Q: What does r2SCAN molecular dynamics give for one impact of a neutral 25 eV Ar atom on pristine copper (100) surface (perpendicular incidence, nominal impact point 0.1 Å from the topmost Cu, incidence axis 0.10 Å from Cu in the top layer and 1.69 Å from Cu 1.8 Å below that layer, Ts = 0 K) (remark: one trajectory, not a mean)?
A: The kinetic energy of the scattered Ar is 3.02 eV, the scattered Ar energy normalized to its incident energy is 12.1 %, the final polar angle of the scattered Ar atom relative to the surface normal is 16 degrees and the scattering angle θ of reflected argon (from the direction of incidence) is 164 degrees.

Task: estimate the r2SCAN molecular dynamics result for one impact of a neutral 15 eV Ar atom on Cl/Si₀.₅Ge₀.₅(100)-(2×1) at a coverage of 1 Cl per dimer atom (0° incidence, targeted 0.1 Å from the center of the widest gap between the uppermost atoms, passing 1.85 Å from Ge at −1.2 Å and 0.23 Å from Ge at −2.5 Å relative to the top, 0 K slab) (remark: not checked against measurements; one trajectory, not a mean).
Answer: kinetic energy of the scattered Ar 3.22 eV, scattered Ar energy normalized to its incident energy 21.5 %, final polar angle of the scattered Ar atom relative to the surface normal 6 degrees and scattering angle θ of reflected argon (from the direction of incidence) 174 degrees

Q: What does r2SCAN molecular dynamics give for one impact of a neutral 25 eV Ar atom on α-quartz SiO₂(0001) with 9.7 geminal silanols per nm² after substituting F for 6.3 OH per nm² (impacting along the normal, in-plane distances 0.42 Å from the uppermost F and 1.70 Å from H 0.1 Å below the top, at 0 K) (remark: not checked against measurements; the total energy wasn't well conserved; one trajectory, not a mean)?
A: The kinetic energy of the scattered Ar is 0.42 eV and the scattered Ar energy normalized to its incident energy is 1.7 %.

Q: What does r2SCAN molecular dynamics give for one impact of a neutral 50 eV Ar atom on adsorbate-free buckled-dimer Si(100)-p(2×2) surface (incident at 30° from the normal, on a line that passes 0.69 Å from Si at the top and 1.27 Å from Si 1.4 Å below the top, slab at 0 K) (remark: not checked against measurements; one trajectory, not a mean)?
A: The kinetic energy of the scattered Ar is 1.05 eV, the scattered Ar energy normalized to its incident energy is 2.1 %, the final polar angle of the scattered Ar atom relative to the surface normal is 25 degrees and the scattering angle θ of reflected argon (from the direction of incidence) is 130 degrees.

Q: What does r2SCAN molecular dynamics give for one impact of a neutral 50 eV Ar atom on aminated monoclinic HfO2(001), with 3.8 bridging NH2 and 3.8 bridging OH per nm², after adding 3.8 HF per nm² (normal-incidence trajectory, lateral offset 0.12 Å from F (0.3 Å above top) and 1.94 Å from Hf (0.8 Å below top), T = 0 K) (remark: not checked against measurements; the total energy wasn't well conserved; one trajectory, not a mean)?
A: The kinetic energy of the scattered Ar is 4.30 eV and the scattered Ar energy normalized to its incident energy is 8.6 %.